DFT results

CHGNet 0.3.0 (machine-learned potential) predicts that ScRh4In3 [Pmmm, #47] (+1.5% uniaxial strain along [010]) has an elastic strain energy of 0.620 meV atom⁻¹ and an axial stress under uniaxial loading (tensile positive) of 0.761 GPa. SevenNet-l3i5+D3(BJ) (machine-learned potential) gives SrCaMg4Al4N8 [P1, #1] (+0.75% biaxial strain in the (001) plane) an elastic strain energy of 1.025 meV atom⁻¹ and a direction-averaged in-plane stress σip (positive for tension) of 1.792 GPa. SevenNet-0 (machine-learned potential) gives MgAg2TeSe4 [Imma, #74] (+1% biaxial strain in the (010) plane) an elastic strain energy of 0.805 meV atom⁻¹ and a direction-averaged in-plane stress σip (positive for tension) of 0.554 GPa. PET-MAD-S 1.6 (machine-learned potential) gives Hf3Ta2WN6 [P3m1, #156] (+1.5% uniaxial strain along [11-20]) an elastic strain energy of 3.096 meV atom⁻¹ and an axial stress under uniaxial loading (tensile positive) of 6.050 GPa. SevenNet-l3i5 (machine-learned potential) predicts that LaAuCuGa2 [P4/nmm] (+1% biaxial strain in the (001) plane, other dimensions held) has an elastic strain energy of 2.160 meV atom⁻¹ and a direction-averaged in-plane stress σip (positive for tension) of 1.687 GPa. PBEsol gives BaAgN [C2/c, #15] (-1.2% uniaxial strain along [010]) an elastic strain energy of 0.613 meV atom⁻¹ and an axial stress under uniaxial loading (tensile positive) of -0.691 GPa. PET-MAD-S 1.6 (machine-learned potential) gives cubic perovskite BaNbO3 [Pm-3m, #221] (+1% biaxial strain in the (111) plane) an elastic strain energy of 2.493 meV atom⁻¹ and a direction-averaged in-plane stress σip (positive for tension) of 2.876 GPa. PET-MAD-S 1.6+D3(BJ) (machine-learned potential) gives LaAg2O4 [I41/a] (-1.5% biaxial strain in the (001) plane) an elastic strain energy of 3.238 meV atom⁻¹ and a direction-averaged in-plane stress σip (positive for tension) of -2.595 GPa. MACE-MPA-0 (machine-learned potential) gives NbMoW5 [Cm, #8] (+3% biaxial strain in the (001) plane, other dimensions held) an elastic strain energy of 60.24 meV atom⁻¹ and a direction-averaged in-plane stress σip (positive for tension) of 17.91 GPa. PBEsol gives Cu2ZnSnS4 [Pmn21] (-2.4% biaxial strain in the (010) plane) an elastic strain energy of 9.912 meV atom⁻¹ and a direction-averaged in-plane stress σip (positive for tension) of -3.294 GPa. PET-MAD-S 1.6 (machine-learned potential) predicts that alpha-Ti3AlC2 (-2% biaxial strain in the (11-20) plane) has an elastic strain energy of 11.62 meV atom⁻¹ and a direction-averaged in-plane stress σip (positive for tension) of -7.635 GPa. PBEsol+U predicts that Cs2UO4 [Cmmm, #65] (+1% uniaxial strain along [100]) has an elastic strain energy of 0.147 meV atom⁻¹ and an axial stress under uniaxial loading (tensile positive) of 0.184 GPa.